CrPd2Au6 (C2/m), (001) surface, 12.1 Å film; HSE (remark: not the ground state); DOS near E_F (about ±0.2 eV) 0.288 states/eV per atom; DOS spin polarization near E_F 3.47 %; largest local magnetic moment (spin contribution) 4.009 Bohr magnetons
Hf₄C₂AsS (P6̄m2), (112̄0) facet, 8.4 Å thick layer; BEEF-vdW; DOS near E_F (about ±0.2 eV) 0.474 states/eV per atom